{"compound": "Fe2GaC", "space_group": "P6_3/mmc", "method": "DFT (PBEsol)", "remark": "not the ground state", "mean atomic volume [Å3/atom]": 10.3}
{"compound": "SrAg2SnS4", "space_group": "I222", "system": "ε_[010] = -0.8%, uniaxial", "method": "r2SCAN meta-GGA", "energy difference ΔE with respect to the unstrained lattice [meV atom⁻¹]": 0.152, "uniaxial stress σ (positive in tension) [GPa]": -0.216}